DFT results

Crystal; Symmetry; Case; Functional; Remark; E_form [eV]
AuAg2GeSe4; I-4; neutral He interstitial, 32-atom cell, from the pure elements; DFT (r2SCAN); -; 0.53
YNi₄As₂; P4₂/mnm; neutral As vacancy (V_As), 28-atom cell, chemical potentials of the pure elements; SevenNet-l3i5 (machine-learned potential); -; 2.25
RuCu₃Zn₄; P4/mmm; neutral Cu on the Ru site (Cu_Ru), 32-atom cell, chemical potentials of the pure elements; r²SCAN+SOC; doubtful: it includes the strain energy of another functional's geometry; 0.13
Hf3ZrSe6Te2; P2/m; neutral Se interstitial, 24-atom cell, from the pure elements; r²SCAN+D3(BJ); -; 1.68
Mg₂TiO₄; Pbam; neutral Ti vacancy (V_Ti), 28-atom cell, chemical potentials of the pure elements; DFT (r2SCAN); -; 15.79
Ga₂AlN₃; Cc; neutral N vacancy (V_N) (site 1 of 3), 36-atom cell, chemical potentials of the pure elements; r²SCAN+D4; -; 5.49
VSe2H; -; neutral V vacancy in a sheet, 48-atom cell, from the pure elements; PET-OMat-S (machine-learned potential); -; 5.11
C₃Se₂Cl₄; P2₁/m; neutral Cl vacancy (V_Cl) (site 3 of 3), 36-atom cell, chemical potentials of the pure elements; HSE06+D3(BJ); doubtful: it includes the strain energy of another functional's geometry; 2.90
Pd₂AuSn; P4/mmm; neutral Pd on the Au site (Pd_Au), 32-atom cell, chemical potentials of the pure elements; MACE-MPA-0 (machine-learned potential); -; -0.64
MnFe₂PtNi₁₂; I4/mmm; neutral Mn on the Ni site (Mn_Ni) (next to 4 Fe and 8 Ni), 32-atom cell, chemical potentials of the pure elements; DFT-PBEsol; -; 0.46
Pb3SnSSe3; Amm2; neutral S-on-Sn antisite, 32-atom cell, from the pure elements; PET-MAD-S 1.6 (machine-learned potential); -; 2.02
Sr₈AuAs₅; I4̄; neutral Sr vacancy (V_Sr) (site 2 of 2), 28-atom cell, chemical potentials of the pure elements; hybrid DFT (HSE06); doubtful: it includes the strain energy of another functional's geometry; 3.76
La3Ti4O12; Amm2; neutral H interstitial, 38-atom cell, from the pure elements; r²SCAN+D3(BJ); -; 0.51
gersdorffite-P213 (NiAsS); -; neutral Ni vacancy (V_Ni), 24-atom cell, chemical potentials of the pure elements; DFT (LDA); doubtful: it includes the strain energy of another functional's geometry; 2.10
MgLa₂YN; P4/mmm; neutral Mg vacancy (V_Mg), 30-atom cell, chemical potentials of the pure elements; PET-MAD-S 1.6 (machine-learned potential); -; 1.39
Ga6Al2NP7; Pm; neutral Ga vacancy (site 2 of 6), 32-atom cell, from the pure elements; hybrid DFT (HSE06); doubtful: it includes the strain energy of another functional's geometry; 5.43
FeCoAl₁₂; Amm2; neutral Al vacancy (V_Al) (next to 9 Al and 2 Co), 28-atom cell, chemical potentials of the pure elements; PET-OMat-S (machine-learned potential); -; 0.84
Eu₂H₃Br; P3̄m1; neutral He interstitial (Heᵢ), 24-atom cell, chemical potentials of the pure elements; DFT (r2SCAN); -; 1.04
Au₈Cu₄Bi; C2/m; neutral Bi on the Au site (Bi_Au) (site 2 of 4), 26-atom cell, chemical potentials of the pure elements; hybrid DFT (HSE06); doubtful: it includes the strain energy of another functional's geometry; 0.28
TaPt₂; Immm; neutral Ta vacancy (V_Ta), 27-atom simulation cell, Ta-rich chemical potentials; DFT (r2SCAN); -; 3.51
Ti₄TaN₄; I4/m; neutral Ta vacancy (V_Ta), 36-atom cell, chemical potentials of the pure elements; PET-MAD-S 1.6 (machine-learned potential); -; 2.29
CaAuBi; R3̄m; neutral Bi vacancy (V_Bi), 24-atom cell, chemical potentials of the pure elements; PET-OMAD-S (machine-learned potential); -; 1.68
V₆IrAl; Pm3̄; neutral Ir vacancy (Vac_Ir), 32-atom cell, chemical potentials of the pure elements; hybrid DFT (HSE06); doubtful: it includes the strain energy of another functional's geometry; 6.17
ordered Ta₀.₅Nb₀.₅MoS₄; Pmm2; neutral native S interstitial (Sᵢ), 24-atom cell, chemical potentials of the pure elements; rev-vdW-DF2; doubtful: it includes the strain energy of another functional's geometry; 1.82
Pd₃Sn; I4/mmm; neutral Sn on the Pd site (Sn_Pd) (site 2 of 2), 32-atom simulation cell, Pd-rich chemical potentials; r²SCAN+SOC; doubtful: it includes the strain energy of another functional's geometry; 3.23
Y3Pt2AgIn3; P31m; neutral In interstitial, 27-atom cell, from the pure elements; r²SCAN+SOC; doubtful: it includes the strain energy of another functional's geometry; 2.61
Zr₃GeO₈; I4̄2m; neutral native O interstitial (Oᵢ), 24-atom cell, chemical potentials of the pure elements; DFT (LDA); doubtful: it includes the strain energy of another functional's geometry; 1.18
AuBiOS; Cmme; neutral H interstitial (Hᵢ), 32-atom cell, chemical potentials of the pure elements; DFT (r2SCAN); doubtful: the cell's symmetry or starting geometry may have kept it from a lower structure; 1.37
Zr₃Nb₂Sn₃; P6₃/mcm; neutral native Sn interstitial (Snᵢ), 32-atom cell, chemical potentials of the pure elements; TM; doubtful: it includes the strain energy of another functional's geometry; -0.33
Ti₃Ru₈Al₅; I4mm; neutral Ru vacancy (V_Ru) (site 1 of 4), 32-atom cell, chemical potentials of the pure elements; r²SCAN+rVV10; doubtful: it includes the strain energy of another functional's geometry; 2.13
MgLaPd; P-62m; neutral Mg-on-La antisite, 27-atom cell, from the pure elements; PET-OMat-S (machine-learned potential); -; 0.72
Ba3Ru2ZnO9; P-3m1; neutral O vacancy (next to 2 Ru), 30-atom cell, from the pure elements; WC; doubtful: it includes the strain energy of another functional's geometry; 3.81